The V_{Ti} (q = 0) defect in tetragonal MgTiCu₄ in P4/mmm (supercell size: 24 atoms, reference: pure elements) was studied in DFT (r2SCAN), where its energy of formation equals 2.19 eV.
Within DFT (r2SCAN), the V_{Se} (q = 0) defect (site 2 of 2) in rhombohedral ordered BaS₀.₂₅Se₀.₇₅ in R3̄m (supercell size: 32 atoms, reference: pure elements) is found to have an energy of formation of 5.09 eV.
The Y_{Mg} (q = 0) defect in rhombohedral Mg₂YPd₄Zn in R3̄m (supercell size: 32 atoms, reference: pure elements) was studied in MACE-MPA-0 (machine-learned potential), where its energy of formation equals -0.20 eV.
Within TM, a neutral Ga vacancy (next to 3 Al and 9 Ga) in AgGa3Al in P63mc (40-atom cell, from the pure elements) (remark: doubtful: it includes the strain energy of another functional's geometry) is found to have an energy of formation of 0.79 eV.